{"formula": "NaTl-type LiAl", "xc": "PBEsol", "remark": "doubtful", "resistivity ρ at 300 K [μΩ-cm]": 34.8, "measured": "resistivity 10 μΩ cm (NaTl type, approximate value)"}
{"formula": "V3MoAl2N2", "sg": "P3m1", "xc": "PBEsol", "phonon-limited basal-plane resistivity at room temperature [μΩ-cm]": 34.35, "phonon resistivity ρph parallel to c at room temperature [μΩ-cm]": 107.3, "electron-phonon mass enhancement parameter λ": 0.542, "average distance an electron travels between collisions at room temperature [nm]": 3.219}
{"formula": "TaMo2Pt", "sg": "P42/mmc", "xc": "r2SCAN", "ΔEf [eV per atom]": -0.22}
{"formula": "Zn3STe2", "sg": "I-4m2", "xc": "Stillinger-Weber (force field)", "remark": "without LO-TO splitting", "highest optical phonon frequency at Γ [cm^-1]": 414}
{"formula": "zinc-blende BeSe", "sg": "F-43m", "case": "at 10 GPa", "xc": "HSE06", "calculated lowest direct bandgap [eV]": 5.993, "measured": "BeSe (zincblende, F-43m) at ambient pressure: smallest direct gap 5.5 eV (direct gap at zone centre)"}
{"formula": "CsCl-type LiAg", "sg": "Pm-3m", "xc": "WC", "remark": "doubtful", "average vF [10⁵ m/s]": 8.779}
{"formula": "Na4I3F", "sg": "Pm-3m", "xc": "PBEsol", "Debye temperature ΘD from the average sound velocity [K]": 183.2}
{"formula": "Ta2WN3", "sg": "P-6", "xc": "r2SCAN", "remark": "without LO-TO splitting", "highest optical phonon frequency at Γ [cm^-1]": 665}
{"formula": "scheelite-type PbWO4", "sg": "I41/a", "xc": "PBEsol", "a-axis lattice constant [angstrom]": 5.465, "c-axis lattice parameter [angstrom]": 11.91, "D_calc [g/cm^3]": 8.499, "mean nearest-neighbor separation [angstrom]": 1.932, "average distance from W to its 4 nearest neighbors [angstrom]": 1.800, "measured": "a = 5.45, c = 12.03 Å (H0_4), density 8.28 g/cm³ (tetragonal)"}
{"formula": "MgZnO2", "sg": "P4/mmm", "case": "+3% shear strain between [001] and [100]", "xc": "PBEsol", "bulk modulus B [GPa]": 174}
{"formula": "AgCuAl2", "sg": "Fm-3m", "xc": "PET-OMat-S (machine-learned potential)", "remark": "without LO-TO splitting", "highest optical phonon frequency at Γ [cm^-1]": 222}
{"formula": "OsSi", "sg": "P213", "case": "on the lattice of CoSi", "xc": "PBE", "lowest optical phonon frequency at Γ (imaginary shown as negative) [cm^-1]": 163.9}
{"formula": "Cs2TeI6", "sg": "Fm-3m", "case": "+2.4% biaxial strain in the (001) plane", "xc": "PBEsol", "strain-induced change in total energy [meV atom⁻¹]": 2.033, "mean in-plane stress σ∥ (positive = tensile) [GPa]": 0.296}
{"formula": "zinc-blende InP", "sg": "F-43m", "case": "-0.75% biaxial strain in the (111) plane", "xc": "PBEsol on HSE06 bands with spin–orbit coupling", "orientation-averaged electron mobility at room temperature [cm²/(V s)]": 3664, "mean μe in the strained plane at room temperature [cm²/(V s)]": 3626, "electron drift mobility at room temperature, perpendicular to the strain plane [cm²/(V s)]": 3739, "300 K hole mobility μp, avg. over crystal directions [cm²/(V s)]": 201.1, "in-plane averaged hole mobility μh (strained plane, T = 300 K) [cm²/(V s)]": 251.5, "component of the hole mobility tensor normal to the strained plane at room temperature [cm²/(V s)]": 100.5, "measured": "unstrained InP (F-43m): hole mobility 150 cm²/(V s) (low-field); unstrained InP (sphalerite, F-43m): electron mobility 4600 cm²/(V s) (298 K)"}
{"formula": "AlB2-type YB2", "case": "-3.6% biaxial strain in the (0001) plane, other dimensions held", "xc": "LDA (VWN)", "DOS within ~0.2 eV of EF [states/eV per atom]": 0.387, "average vF [10⁵ m/s]": 5.564}
{"formula": "CaPb2Bi2", "sg": "P-3m1", "xc": "PBEsol", "remark": "without LO-TO splitting", "highest optical phonon frequency at Γ [cm^-1]": 118}